Calculated properties

| compound | space group | system | theory | volume [Å³ per atom] |
|---|---|---|---|---|
| NiAlAsSe | R3m | - | PET-OMat-S (machine-learned potential) | 21.0 |
| LaPd$_2$Al$_2$ | P4/nmm | under biaxial strain of +1.5% in the (001) plane | optB88-vdW | 20.1 |
| Ta$_5$W$_2$ | C2/m | under biaxial strain of -0.5% in the (001) plane | EAM (force field) | 17.2 |
| BaAl2TiO6 | R3 | R3 order with 67% unlike pairs | MACE-MPA-0 (machine-learned potential) | 13.9 |